{"compound": "TaW2N5", "space_group": "P3", "method": "r²SCAN", "density ρ [g/cm³]": 11.57, "decomposition energy (negative if stable) [meV atom⁻¹]": 178, "cohesive energy [eV atom⁻¹]": 6.58, "density of states at the Fermi energy [per eV per atom]": 0.06}
{"compound": "FeAl2Ge", "space_group": "P21/m", "method": "r²SCAN", "density ρ [g/cm³]": 5.28, "decomposition energy (negative if stable) [meV atom⁻¹]": 95, "cohesive energy [eV atom⁻¹]": 4.03, "density of states at the Fermi energy [per eV per atom]": 0.25}
{"compound": "ScGa3O3", "space_group": "C2/m", "method": "r²SCAN", "density ρ [g/cm³]": 5.02, "decomposition energy (negative if stable) [meV atom⁻¹]": 107, "cohesive energy [eV atom⁻¹]": 5.04, "density of states at the Fermi energy [per eV per atom]": 0.06}
{"compound": "Y2IrAuBi2", "space_group": "P-4m2", "method": "r2SCAN+D4", "density ρ [g/cm³]": 10.78, "decomposition energy (negative if stable) [meV atom⁻¹]": -23, "density of states at the Fermi energy [per eV per atom]": 0.02}
{"compound": "Bi4O2(SO4)S3", "space_group": "P-1", "method": "r2SCAN+rVV10", "density ρ [g/cm³]": 6.93, "decomposition energy (negative if stable) [meV atom⁻¹]": 62, "cohesive energy [eV atom⁻¹]": 3.92}
{"compound": "Zn4BeO5", "space_group": "P21", "method": "r²SCAN", "density ρ [g/cm³]": 5.49, "decomposition energy (negative if stable) [meV atom⁻¹]": 22, "cohesive energy [eV atom⁻¹]": 4.27}
{"compound": "Ga2TeF4", "space_group": "C2/c", "method": "r2SCAN+rVV10", "density ρ [g/cm³]": 4.98, "decomposition energy (negative if stable) [meV atom⁻¹]": 64, "cohesive energy [eV atom⁻¹]": 4.00}
{"compound": "Cu3ZrO4", "space_group": "C2/m", "method": "r²SCAN", "density ρ [g/cm³]": 5.45, "decomposition energy (negative if stable) [meV atom⁻¹]": 110, "cohesive energy [eV atom⁻¹]": 5.27}